Simulation summary

| Formula | Space group | Method | Theoretical Eg [eV] |
|---|---|---|---|
| Ta₅WTe₂ | P4mm, no. 99 | r2SCAN+rVV10 | 0.00 |